1. Al1 N1 [P6<sub>3</sub>mc], Na_Al at an (a+c)-type threading mixed dislocation, Burgers vector 1/3⟨11-23⟩, line along [0001], glide plane (1-100), lowest core structure found, one defect per 10.0 Å of line: r2SCAN meta-GGA (remark: not checked against measurements) (0/-2) transition level above the bulk valence band maximum for the defect at the dislocation core 1.94 eV, ε(+1/0) − E<sub>VBM</sub> in the bulk 0.54 eV, ε(0/-1) − E<sub>VBM</sub> in the bulk 0.85 eV, ε(-1/-2) − E<sub>VBM</sub> in the bulk 1.41 eV
2. Pd2 Si1 [P-62m], (10-10) cleavage, Fe2P-type structure, cut between atomic planes 1.49 Å apart, with Pd and Si outermost on one side and Pd on the other: PBEsol on rescaled r2SCAN geometries (remark: not checked against measurements; may depend on the slab's thickness; the slab may have begun to change phase, so it may depend on the thickness) Griffith work of fracture after relaxation in a 1×1 in-plane cell (both fracture surfaces together) 3.50 J m-2
3. substrate-free Hf<sub>0.5</sub>Zr<sub>0.5</sub>O<sub>2</sub> film 8 cation layers thick, cut parallel to the (110) plane of the monoclinic P21/c crystal, Hf and Zr in alternate planes, with 1 × (O replaced by 2 Cl) on each face per 38 Å² cell: one-shot HSE06 on r2SCAN+rVV10 orbitals and geometries (remark: not checked against measurements; the k-mesh can miss a band edge) E<sub>EA</sub> from the bulk CB edge on the high-vacuum-level side of the film 4.13 eV, EA (bulk band edge, lower-vacuum-level surface) 3.98 eV
4. h-BN [P6<sub>3</sub>/mmc], B-on-N antisite defect paired with Si on the B site, at the measured lattice, charge 0, spin 1/2, about Cs symmetry, nucleus: N with 3 B at 1.43 to 1.46 Å, 2.73 Å from the atom with the most spin, mean of 2 alike: DD-PBE0 on HSE06 geometries ¹⁴N Fermi contact hyperfine constant -0.06 MHz, axial part b of the ¹⁴N hyperfine interaction (A∥ = a<sub>iso</sub> + 2b) 0.82 MHz, ¹⁴N NQCC 0.48 MHz, Voronoi spin population of the atom 0.015 electrons